InIr3S6 (P2) was studied in DFT (r2SCAN), where its density ρ equals 8.60 g cm⁻³ and its crystal binding energy relative to isolated atoms equals 4.64 eV atom⁻¹.